Calculated properties

crystal	space group	system	method	remark	result
C	Fd-3m	interstitial Li, neutral, 1 unpaired electron	r²SCAN	-	5th shortest Li–C interatomic distance 1.79 Å; k_stretch(Li–C) for the 5th nearest C 8.4 eV/Å²; 6th to 7th shortest Li–C interatomic distance 1.84 Å; bond-stretching force constant k between Li and its 6th through 7th closest C atoms 6.7 eV/Å²; 8th to 9th shortest Li–C interatomic distance 1.86 Å; bond-stretching force constant k between Li and its 8th through 9th closest C atoms 5.9 eV/Å²
gaseous GaH2(hmds)	-	name: (bis(trimethylsilyl)amido)dihydridogallium	binary-encounter-Bethe (BEB) theory on Hartree-Fock orbitals with an ωB97M-V threshold	not checked against measurements	electron energy at which the ionization cross section peaks 72 eV
rutile germania	-	Si replacing Ge next to a Ge monovacancy, charge -2, spin 1, about C1 symmetry, nucleus: Si with 6 O at 1.76 to 1.81 Å, part of the defect, 5.4 Å from the atom with the most spin	DD-PBE0 on HSE06 geometries	the isotropic part lacks core polarization	²⁹Si isotropic hyperfine coupling constant 12.4 MHz; anisotropic part b of the silicon-29 hyperfine interaction (where A∥ = a + 2b) -0.43 MHz
ZrO₂, tetragonal, S.G. P42/nmc, cation sites 6.25% La and 6.25% Ta	-	clamped to the polar phase's (001) plane at -2% biaxial strain, in its own lowest orientation, one quasi-random Zr28La2Ta2O64 cell	r²SCAN	the same calculation in r2SCAN+rVV10 missed its lab check	ΔE relative to the polar Pca2_1 film -2.5 meV per formula unit